{"formula": "Li2CdSiTe2S2", "sg": "C2", "xc": "an optimally tuned hybrid (PBE-based)", "optimally tuned αSR [%]": 36.9, "spread of the Wannier function used for tuning [Å²]": 2.88}
{"formula": "SbI3Br2Cl6", "sg": "P-1", "xc": "an optimally tuned hybrid (PBE-based)", "optimally tuned αSR [%]": 41.1, "spread of the Wannier function used for tuning [Å²]": 2.11}
{"formula": "SrCaTeSe", "sg": "R3m", "xc": "an optimally tuned hybrid (PBE-based)", "optimally tuned αSR [%]": 40.2, "spread of the Wannier function used for tuning [Å²]": 3.02}
{"formula": "Ca2CuAlO3S", "sg": "P4/nmm", "xc": "an optimally tuned hybrid (PBE-based)", "optimally tuned αSR [%]": 25.8, "spread of the Wannier function used for tuning [Å²]": 2.08}
{"formula": "GaAlN2", "sg": "Pmc21", "xc": "an optimally tuned hybrid (PBE-based)", "optimally tuned αSR [%]": 26.3, "spread of the Wannier function used for tuning [Å²]": 1.38}
{"formula": "Zn5S3F4", "sg": "C2221", "xc": "an optimally tuned hybrid (PBE-based)", "optimally tuned αSR [%]": 37.6, "spread of the Wannier function used for tuning [Å²]": 1.94}
{"formula": "RbMgAs", "sg": "P4/nmm", "xc": "an optimally tuned hybrid (PBE-based)", "optimally tuned αSR [%]": 31.7, "spread of the Wannier function used for tuning [Å²]": 3.32}
{"formula": "InNHF", "sg": "P21", "xc": "an optimally tuned hybrid (PBE-based)", "optimally tuned αSR [%]": 25.6, "spread of the Wannier function used for tuning [Å²]": 1.70}
{"formula": "HgSc2S4", "sg": "Fd-3m", "xc": "an optimally tuned hybrid (PBE-based)", "optimally tuned αSR [%]": 28.5, "spread of the Wannier function used for tuning [Å²]": 6.53}
{"formula": "Sr6Cd2As2S5", "sg": "R-3m", "xc": "an optimally tuned hybrid (PBE-based)", "optimally tuned αSR [%]": 24.5, "spread of the Wannier function used for tuning [Å²]": 4.08}
{"formula": "β-gallium sesquioxide", "xc": "an optimally tuned hybrid (PBE-based)", "optimally tuned αSR [%]": 27.5, "spread of the Wannier function used for tuning [Å²]": 1.05}
{"formula": "Li4Ta3Mo4Re3N16", "sg": "Amm2", "xc": "an optimally tuned hybrid (PBE-based)", "optimally tuned αSR [%]": 7.0, "spread of the Wannier function used for tuning [Å²]": 3.53}
{"formula": "YCuSe2", "sg": "P3m1", "xc": "an optimally tuned hybrid (PBE-based)", "optimally tuned αSR [%]": 33.9, "spread of the Wannier function used for tuning [Å²]": 2.56}
{"formula": "Al39AsP40", "sg": "Cm", "xc": "an optimally tuned hybrid (PBE-based)", "optimally tuned αSR [%]": 26.2, "spread of the Wannier function used for tuning [Å²]": 3.21}
{"formula": "GeSi2Te4SeS", "sg": "I212121", "xc": "an optimally tuned hybrid (PBE-based)", "optimally tuned αSR [%]": 32.4, "spread of the Wannier function used for tuning [Å²]": 3.08}
{"formula": "Cs6RbSiAs7S15", "sg": "P1", "xc": "an optimally tuned hybrid (PBE-based)", "optimally tuned αSR [%]": 28.4, "spread of the Wannier function used for tuning [Å²]": 2.42}
{"formula": "Tl6W2TeO18", "sg": "P321", "xc": "an optimally tuned hybrid (PBE-based)", "optimally tuned αSR [%]": 17.4, "spread of the Wannier function used for tuning [Å²]": 1.14}
{"formula": "lithium indate", "sg": "R-3m", "xc": "an optimally tuned hybrid (PBE-based)", "optimally tuned αSR [%]": 23.7, "spread of the Wannier function used for tuning [Å²]": 1.36}
{"formula": "Li2PbS2", "sg": "P-3m1", "xc": "an optimally tuned hybrid (PBE-based)", "optimally tuned αSR [%]": 26.5, "spread of the Wannier function used for tuning [Å²]": 3.29}
{"formula": "LiMg2InTe4", "sg": "I-42m", "xc": "an optimally tuned hybrid (PBE-based)", "optimally tuned αSR [%]": 39.5, "spread of the Wannier function used for tuning [Å²]": 2.96}
{"formula": "CuIn3Se5", "sg": "P1", "xc": "an optimally tuned hybrid (PBE-based)", "optimally tuned αSR [%]": 29.5, "spread of the Wannier function used for tuning [Å²]": 2.64}
{"formula": "As4S3", "sg": "P21/m", "xc": "an optimally tuned hybrid (PBE-based)", "optimally tuned αSR [%]": 31.3, "spread of the Wannier function used for tuning [Å²]": 4.33}
{"formula": "perovskite BaZrS3", "sg": "Pnma", "xc": "an optimally tuned hybrid (PBE-based)", "optimally tuned αSR [%]": 26.9, "spread of the Wannier function used for tuning [Å²]": 2.66}
{"formula": "Cs2Cu2TiGeO6", "sg": "P2/c", "xc": "an optimally tuned hybrid (PBE-based)", "optimally tuned αSR [%]": 29.4, "spread of the Wannier function used for tuning [Å²]": 0.90}